DFT-r2SCAN gives the $\mathrm{Ti_{Hf}}$–$\mathrm{Sc_{Hf}}$ complex in baddeleyite-type HfO$_2$ (charge -1) a q$_{Bader}$(O) for one atom 2.9 Å from the defect center (higher of 2 distinct values at this distance) of -1.29 e, an O Bader charge (one atom, 3.0 Å from the defect center) of -1.33 e, a Hf Bader charge (one atom, 3.1 Å from the defect center) of 2.65 e, an O Bader charge (one atom, 3.2 Å from the defect center) of -1.33 e, an O Bader charge (one atom, 3.6 Å from the defect center) of -1.33 e and an O Bader charge (one atom, 3.8 Å from the defect center) of -1.35 e.

r²SCAN+rVV10 predicts that a surface Si atom (bonded to 3 N, and to F of the adsorbate; 0.2 Å below the adsorbate-free surface's top heavy atom; one of 2 alike) beside reacted F2 (split into 2 × F (on Si)) on clean β-Si$_3$N$_4$(0001) slab (coverage 0.67 per nm²) (remark: the surface is metastable, as it has a lower form; other products may be lower) has a Si-N bond length (min) of 1.68 Å, a longest Si-N bond distance of 1.77 Å and a silicon–fluorine bond distance to the adsorbate of 1.57 Å.

DFT-r2SCAN gives the $\mathrm{O_{F}}$–$\mathrm{O_{F}}$ complex in calcium fluoride (CaF$_2$) in Fm$\bar{3}$m (charge +1, D2h symmetry, local vibrational mode: the highest of 2, mainly a stretch of O-O) a mode kinetic energy fraction on one of the two defect O atoms of 0.50, a modal KE fraction on the other defect O of 0.50 and an angle of the mode eigenvector to a ⟨100⟩ axis at the second of the defect's two oxygen atoms of 0 deg.

DFT-r2SCAN predicts that Ti_Si–H near the interface of HfO$_2$/SiO$_2$ on Si$_{0.75}$Ge$_{0.25}$(001) biaxially strained to Si (3.2 Å into the Si0.75Ge0.25 from interface 1, the upper (001) face of Si0.75Ge0.25 against SiO2) (remark: one site in one model; not checked against measurements) has a final-minus-initial energy of the passivation reaction, exchanging atoms with molecular H$_2$, at E$_F$ = E$_v$ + E$_g$/2 of Si$_{0.75}$Ge$_{0.25}$ of 0.09 eV.

DFT-r2SCAN gives In-site As near the HfO$_2$/InAs(001) interface with indium-terminated InAs (3.5 Å into the InAs from interface 2, the lower cation-terminated (001) face of InAs against HfO2, at a site bonded to 4 As) (remark: one site in one model; shallow levels aren't counted) a charge state stable throughout the band gap of InAs of 2 e.

DFT-r2SCAN gives F on N's site next to In on Ga's site in wurtzite GaN in P63mc (charge 0) (remark: such values missed their lab check) an initial-state N 1s BE shift vs. pristine bulk (one atom, 3.5 Å from defect center) of -0.04 eV.

r²SCAN with semicore states gives an In atom (bonded to 4 O at 2.05 to 2.15 Å) in amorphous oxide of In and Ga in the atomic ratio 1:2 (defect-free, quenched sample 8) (remark: such values missed their lab check, which had only other elements; a learned potential made the glass) a ¹¹⁵In quadrupole coupling C_Q (eQV_zz/h) of 304 MHz.

DFT-HSE06 gives vanadium substituting for Si complexed with S substituting for C in 4H-SiC (4H polytype, charge 0, spin 3/2, on the quasi-cubic site of C and the quasi-cubic site of Si, about Cs symmetry, nucleus: Si with 4 C at 1.82 to 1.91 Å, 3.14 Å from the atom with the most spin, mean of 2 alike) (remark: the isotropic part lacks core polarization) a ²⁹Si Fermi contact term of -25.8 MHz and an anisotropic ²⁹Si hyperfine constant b (A∥ = a + 2b) of -0.81 MHz.

DFT-r2SCAN gives a freestanding [110]-oriented nanowire, 2 nm in diameter, of molybdenum silicide (MoSi$_2$) in I4/mmm (106 atoms per repeat, as Mo36Si70, 300 K, current along the wire, by projection on atomic spheres) (remark: magnetic here, unlike the bulk, perhaps spuriously; functionals differ widely on its moments; its moments gain little, and may vanish with more k-points; the k-mesh may miscount a channel) a proportion of the total ballistic conductance G$_{bal}$ on atoms with reduced coordination of 77.0 %.

rev-vdW-DF2 predicts that solid Tb(C5Me5)2(allyl) (molecular crystal, space group I-4, 4 formula units per primitive cell) has a crystal density of 1.476 g/cm^3, a lattice constant a of 22.502 Å and a lattice constant c of 8.361 Å.

DFT-HSE06 gives Si on Al's site next to Zr on Al's site in wurtzite AlN in P63mc (charge +1, spin 1/2, about C1 symmetry, nucleus: Al with 4 N at 1.88 to 1.90 Å, 3.28 Å from the atom with the most spin) an aluminum-27 nuclear quadrupole coupling eQV_zz/h of -1.80 MHz, an EFG asymmetry (V$_{xx}$ − V$_{yy}$)/V$_{zz}$ of 0.76, a ∫(ρ↑ − ρ↓) dV over the atom's Voronoi cell of 0.009 electrons, a site-projected net spin of s character (PAW sphere) of 0.001 electrons, a PAW-sphere p spin population of the atom of 0.002 electrons and an integrated d spin density inside the atomic PAW sphere of 0.001 electrons.

optB88-vdW//rev-vdW-DF2 predicts that the reaction Al(CH3CH(CH2)CH3)(Cp)* → Al(CH3CH(CH2)CH3)* + (Cp)* on Al/Cu-terminated η2-CuAl(001) (axes b < c < a) (remark: this method puts whole depositions too far uphill) has an energy change of the surface reaction, each species adsorbed on its own of -0.48 eV.

DD-PBE0 on HSE06 geometries gives F on O's site next to La on Zr's site in monoclinic ZrO2 in P21/c (charge +1, spin 1/2, on the O site with 3 Zr at a mean 2.09 Å, about C1 symmetry, nucleus: Zr with 7 O at 2.02 to 2.37 Å, 2.12 Å from the atom with the most spin) (remark: a lower, rearranged state exists; the isotropic part lacks core polarization) a Zr-91 spin-dipolar hyperfine constant A$_{dip}$ (A∥ = A$_{iso}$ + 2A_dip) of -1.23 MHz.

ωB97M-V//r²SCAN+rVV10 predicts that the reaction Ga(CH3)3(g) + H* → Ga(CH3)2* + CH4(g) (exchange with a surface group; the two bonds swap partners) at a surface Ge atom on Ge(001)-(2×1)-H surface (2.56 nm² cell) (remark: not checked against measurements) has an activation energy from the adsorbed state of 1.18 eV, a transition-state energy relative to the separated reactants of 0.69 eV, a reverse activation energy from the adsorbed products of 1.99 eV and an energetic span of the reaction path, desorption included (largest rise from any state to a later one) of 1.18 eV.

r²SCAN+rVV10 predicts that an orthorhombic (Pca2_1) Hf$_{0.5}$Zr$_{0.5}$O$_2$(111) ferroelectric capacitor with Ru(0001) electrodes at zero bias (6 cation planes thick, ordered alloy, hcp Ru strained to fit the film, abrupt single-domain model, polarization counted from cubic fluorite, with In in place of all the outermost cations and 1/2 O removed for each outermost cation at its top interface, polarized away from the top interface) (remark: not checked against measurements) has a normal component of the zero-field polarization for the geometry of the film's central layers, measured from centrosymmetric cubic fluorite of 24.2 μC cm⁻², an electric displacement at the centre of the film of 22.1 μC cm⁻², an out-of-plane strain at the film center relative to bulk with the same in-plane lattice parameters of 0.0 % and a mean out-of-plane polar cation–anion off-centring in the bulk material of 0.17 Å.

DFT-r2SCAN predicts that a recoiling O atom in InGaZnO4 (layered, Ga/Zn-ordered structure, axes b < a < c, bonded to 2 Ga and 2 Zn, 182-atom cell at 0 K, kicked about 3° off [-100], 58° from pointing at a bonded neighbour, on a line that passes 0.5 Å from the Ga atom 3.9 Å ahead, one trajectory after a recoil of 24.8 eV) (remark: not checked against measurements) has a stored energy E$_{stored}$ of the displacement damage after structural relaxation of 5.11 eV.

DFT-r2SCAN gives the $\mathrm{V_{B}}$–$\mathrm{C_{B}}$ complex in h-BN (at the measured lattice, charge -1, Cs symmetry, atom: the defect's C, with 3 N as neighbours) a maximum eigenvalue of the atom's 3×3 on-site Hessian block (all other atoms frozen) of 77.9 eV/Å², an on-site force constant along the intermediate principal axis (all other atoms fixed) of 47.9 eV/Å² and a minimum principal value of the onsite force-constant tensor Φ$_{ii}$ (all other atoms clamped) of 20.5 eV/Å².

DFT-r2SCAN predicts that the Mn_Co + O_i defect complex in Co in Fm$\bar{3}$m (108-site supercell, 1.94 Å apart, sharing 4 host neighbours, O beside 5 Co) (remark: not checked against measurements; r2SCAN overstates cobalt's moment; the functionals find different magnetic states) has a binding energy of the complex (positive if association is favoured) of 0.287 eV.

r²SCAN + harmonic transition-state theory predicts that interstitial I ($\mathrm{I_{i}}$) diffusion in hafnium nitride (HfN) in Fm$\bar{3}$m (at rest I takes a site of N and pushes that atom out, under 1 bar of I2, as if the solution stayed dilute and no compound formed) (remark: not checked against measurements; the lowest interstitial has a host atom off its site, which may take a high barrier to reach; the small cell strains the interstitial, raising its energy; the small cell strains the saddle, raising its energy; a lower path may have been missed; reaching this path from the most stable site may cost more) has a common logarithm of the permeability coefficient in atoms per metre per second at 100 °C of -222.4, a common logarithm of the permeability coefficient in atoms per metre per second at 400 °C of -115.5 and a common logarithm of the permeability coefficient in atoms per metre per second at 800 °C of -65.9.

r²SCAN+rVV10 gives a bilayer van der Waals heterostructure of MgCl$_2$ on HfS$_2$ in the antiparallel AbC AcB configuration (sites lettered from the bottom, anions in capitals, strained to a common lattice) (remark: not checked against measurements) a zone-center VBM energy with the top-side vacuum level set to zero of -6.639 eV, a layer 1 contribution to the VBM (layers counted from the bottom) of 100 %, a layer 2 contribution to the VBM (layers counted from the bottom) of 0.00 %, a CBM energy at the M point referenced to the top-surface vacuum level of -5.042 eV, a contribution of layer 1 from the bottom to the conduction band minimum of 100 % and a contribution of layer 2 from the bottom to the conduction band minimum of 0.00 %.

r²SCAN+rVV10 gives (0001)-oriented wurtzite-type Al$_{0.67}$Sc$_{0.33}$N between Ru(0001) electrodes at zero bias (10 cation planes thick, ordered alloy with zigzag chains of the rarer cation, hcp Ru strained to fit the film, abrupt single-domain model) (remark: the same calculation in HSE06 missed its lab check) a Schottky barrier for electrons Φ$_{Bn}$ (P away from the contact) of 1.43 eV, an electron Schottky barrier height with polarization pointing toward the interface of 1.75 eV, a p-type SBH (polarization away from the interface) of 1.90 eV and a Schottky barrier for holes Φ$_{Bp}$ (P toward the contact) of 1.57 eV.

ωB97M-V/SMD//B3LYP-D4 predicts that the aqueous cleavage of the Si-Si bond of SiF-Si at a corner of a ten-atom silicon cage capped with H, as on a (111) face (a cluster model of silicon), by OH⁻ with N(CH$_3$)$_4$⁺ (3 further explicit waters, etchant at 1 mol/L, its parts already together, associative path) (remark: this method missed its lab check; the change with temperature is unreliable) has an effective activation Gibbs energy at 80 °C (maximum rise above the lowest preceding minimum, reactants included) of 53.2 kJ mol⁻¹ and a per-bond log10 TST rate (rate in s⁻¹) for 1 M preassociated etchant at T = 80 °C of 5.0.

LAK on r²SCAN geometries gives GaSb (F-43m) with Be replacing 3.12% of the Ga atoms (5.5×10²⁰ cm⁻³) (periodic array of neutral dopants, at the undoped r2SCAN+rVV10 lattice, no spin-orbit coupling) (remark: not checked against measurements) a number of delocalised holes introduced per dopant of 1.

DFT-HSE06 predicts that the $\mathrm{Y_{Al}}$–$\mathrm{Y_{Al}}$ complex in α-Al$_2$O$_3$ (charge +1, spin 1/2, about C1 symmetry, nucleus: Y with 8 O at 2.07 to 3.00 Å, part of the defect, 4.12 Å from the atom with the most spin) has a ∫(ρ↑ − ρ↓) dV over the atom's Voronoi cell of 0.010 electrons, a site-projected net spin of s character (PAW sphere) of 0.001 electrons, a PAW-sphere p spin population of the atom of 0.018 electrons, an integrated d spin density inside the atomic PAW sphere of 0.010 electrons and a f-orbital spin population in the atom's PAW sphere of 0.004 electrons.